(101̄1)-oriented Pr₅Sn₃ surface in P6₃/mcm, #193, terminated by a half layer of Pr, with Sn, Pr, PrSn, Pr, Sn and 2 Pr beneath by r²SCAN → workfunction 3.08 eV
(101)-oriented Sc₃FeC₄ surface in Immm, #71, Sc-terminated, with 2 C beneath by r²SCAN → workfunction 2.09 eV